DFT results

orthorhombic BaY2TiN4 (space group Cmcm) by r2SCAN shifted to the HSE06 gap -> index of refraction for a-polarized light (589 nm) 2.77, index of refraction for b-polarized light (589 nm) 2.76, c-axis refractive index at 589 nm 2.86
NaAg2SbS4 (space group I-42m) by r2SCAN+rVV10 shifted to the HSE06 gap -> refractive index extrapolated to infinite wavelength 2.43, optical permittivity ε_opt 5.91, refractive index at 589 nm 2.81, Δn (long-wavelength limit) 0.004, optical anisotropy Δn (589 nm) 0.003, photon energy at which the direct absorption coefficient reaches 1 μm⁻¹ 1.91 eV
trigonal Ba3Pd6Sb2As (space group P-3m1) by r2SCAN+rVV10 -> D(E_F) with spin-orbit interaction 0.49 per eV per atom
monoclinic C8H14O12Sr2 (space group P2_1/c) by r2SCAN+rVV10 -> ⟨q_Bader⟩(Sr) 1.70 e, ⟨q_Bader⟩(H) 0.38 e, ⟨q_Bader⟩(C) 0.85 e, ⟨q_Bader⟩(O) -1.30 e